Simulation summary

With GGA-PBEsol, we obtain for a HfRe2(10-10) slab in P63/mmc (slab thickness = 4.5 Å) a surface energy of 3.30 J/m².

Calculations on ordered Cd0.75Zn0.25Te in P-43m with PBEsol+D3 yield a formation energy of -0.34 eV per atom.

Calculations on the (010) surface of ZrTiSi4 in Amm2 (7.2 Å film) with GGA-PBEsol yield a density of states within about 0.2 eV of the Fermi level of 0.655 states/eV per atom.

With MACE-MPA-0+D3(BJ) (machine-learned potential), we obtain for SO6I2 in C2/c a formation energy of -1.03 eV per atom.

Calculations on a TiTaNbMo3(010) slab in Cmm2 (slab thickness = 9.1 Å) with r2SCAN+rVV10 (remark: doubtful: it includes the strain energy of another functional's geometry) yield a surface energy of 2.76 J/m².

Calculations on a PbSiC2(11-20) slab in R3m (slab thickness = 3.4 Å) with PET-OMAD-S (machine-learned potential) yield a surface energy of 1.16 J/m².

Calculations on the point defect Vac_C× (site 4 of 4) in C4Si in R-3m (70-atom supercell) with r²SCAN yield a mean outward shift of the defect site's first shell of neighbours of 0.263 Å and a largest shift of a host atom of 0.294 Å.

With GGA-PBE, we obtain for ordered Ge0.125Si0.875 in R3 a density of states within about 0.4 eV of the Fermi level of 0.133 states/eV per atom.